Computed values

1. perovskite-type SrTiO₃/SrHfO₃ superlattice with (001) interfaces, 2 and 2 cation planes in turn, stress-free, space group Pmc21: LDA (remark: not checked against measurements) calculated energy gap 2.57 eV
2. La/P co-substituted HfO₂ (monoclinic, P21/c) with cation fractions of 6.25% and 6.25%, respectively, zero stress, one Hf₂₈La₂P₂O₆₄ special quasirandom structure (SQS): LDA (remark: not checked against measurements) calculated energy gap (counting any defect levels) 3.65 eV
3. Si-doped BaTiO₃ perovskite (1 Si replacing Ti per 8 f.u.), stress-free, space group Cm: HSE06 on r2SCAN+rVV10 geometries (remark: not checked against measurements; functionals give different forms of the perovskite cell) calculated energy gap 3.96 eV
4. polar orthorhombic (Pca21) HfO2 with Lu on 6.25% of the cation sites and compensating vacancies on 1.56% of the O sites, clamped to the polar phase's (001) plane at -2% biaxial strain, in its own lowest orientation, one quasi-random Hf30Lu2O63 cell: HSE06 on r2SCAN+rVV10 geometries (remark: not checked against measurements) calculated energy gap (counting any defect levels) 4.99 eV
5. Pca2₁ HfO₂ with 6.25% Sc on cation sites, compensated by vacancies on 1.56% of O sites, (001) thin film, in-plane biaxial strain +2%, one Hf₃₀Sc₂O₆₃ quasirandom supercell, homogeneous ferroelectric switching along the polar/spacer layer-exchange path: HSE06 on r2SCAN+rVV10 geometries calculated energy gap (at the transition state) 5.23 eV
6. anatase TiO₂:Mg,Sb (2 Mg and 4 Sb at Ti sites, 12-formula-unit cell), lowest in energy of the arrangements tried, relaxed to σij = 0, P-1 space group: HSE06 on r2SCAN+rVV10 geometries (remark: not checked against measurements) calculated energy gap 4.64 eV
7. perovskite (CaTiO₃)_8 cell with Mg occupying 1 and W occupying 1 of the Ti positions, minimum-energy configuration among those examined, symmetry P1, at zero applied stress: DD-PBE0 on r2SCAN+rVV10 geometries (remark: not checked against measurements) calculated energy gap 3.45 eV
8. wurtzite ZnO doped with 8.33% Co on the cation sites, zero stress, single Zn₄₄Co₄O₄₈ SQS, homogeneous polarization switching via the nonpolar h-BN-like phase: HSE06 on r2SCAN+rVV10 geometries (remark: a structure has almost no gap, so the k-mesh may be too coarse) calculated energy gap (at the transition state) 2.15 eV